r²SCAN predicts that Zr4MoRuC2N2 in Pmma has a volume per atom of 13.1 Å³ per atom.
HSE predicts that Sr2(SeO4)2·H2O in P3121 has a calculated minimum direct energy gap of 6.08 eV.